{"compound": "fcc Co", "method": "DFT-LDA", "theoretical density [g/cm^3]": 9.758, "average distance from each atom to its closest neighbor [angstrom]": 2.421, "a-axis lattice constant [angstrom]": 3.423, "mean Co-site bond distance (CN = 12) [angstrom]": 2.421, "experimental value": "density 8.75 g/cm³ (β, fcc, 298 K), a = 3.545 Å (fcc, bulk)"}